Computed values

## Au3Ag2In (Pmmn), (100) surface, 7.2 Å film
GGA-PBEsol results
remark: doubtful
density of states within about 0.2 eV of the Fermi level: 0.338 states/eV per atom

## PdIrNb2Si2 (Pmc21), (010) surface plane, 14.6 Å thick film
r²SCAN+D3(BJ)-ATM results
density of states within about 0.2 eV of the Fermi level: 0.653 states/eV per atom

## CoFeVTi (F-43m)
PBEsol+SOC results
magnetic moment: 0.43 μB/atom

## Cu2Nb (P63/mmc), (10-10) surface plane, 12.5 Å thick film
r²SCAN results
work function: 4.15 eV

## Ca2FeSbO6 (P21/c), neutral Sb-on-Fe antisite, 40-atom cell, from the pure elements
r²SCAN results
remark: not the ground state
formation energy: 1.94 eV

## GaAl2N2P (P3m1), Pb substituting for Al (site 3 of 4), 1 in 16
LDA results
remark: doubtful: it includes the strain energy of another functional's geometry
substitution energy: 3.51 eV

## SnLa2O5 (Pbam), (100) surface plane, 9.8 Å thick film
HSE06 results
ionization potential: 6.69 eV

## Ga2PSb (P3m1), (11-20) surface plane, 4.1 Å thick film
r²SCAN results
computed band gap: 1.84 eV